First-principles data

Task: estimate the DFT-r2SCAN result for Tl₂Sn₂S₅ [C2/c].
Answer: electronic band gap at the r2SCAN level without SOC 1.65 eV
When it is measured, the band gap is 1.17 eV.

Task: estimate the DFT-r2SCAN result for Sc₅Ni₄Ag [P4/mmm].
Answer: volume 16 A^3/atom

Task: estimate the DFT-r2SCAN result for LaCeAsO2 [I4mm].
Answer: mean Bader atomic volume of lanthanum 19.7 Å³, mean Bader atomic volume of cerium 17.9 Å³, mean Bader atomic volume of arsenic 33.9 Å³ and mean Bader atomic volume of oxygen 12.4 Å³

Task: estimate the DFT-r2SCAN result for MgCo₂Al₃ [P4/mmm].
Answer: resistivity × MFP, worst axis 15.9 ×10⁻¹⁶ Ω m² and current spin polarization 65 %

Q: What does DFT-r2SCAN give for GdTa3O9 [Pnma]?
A: The volume is 12 A^3/atom.

Q: What does DFT-r2SCAN give for Fe₂TaIn [Fm-3m]?
A: The mean Bader atomic volume of iron is 13.7 Å³, the mean Bader atomic volume of tantalum is 15.9 Å³ and the mean Bader atomic volume of indium is 16.7 Å³.

Task: estimate the DFT-r2SCAN result for TaNi₂Zn [Fm-3m].
Answer: C11 246 GPa, C12 190 GPa and C44 91.5 GPa

Task: estimate the DFT-r2SCAN result for MoCoNi₃ [Cm].
Answer: per-atom electron population of the occupied Mo(4d) states 5.4, occupied Mo 4d band center relative to the Fermi level -3.31 eV, per-atom electron population of the occupied Co(3d) states 7.7, occupied Co 3d band center relative to the Fermi level -2.67 eV, per-atom electron population of the occupied Ni(3d) states 8.8 and occupied Ni 3d band center relative to the Fermi level -2.22 eV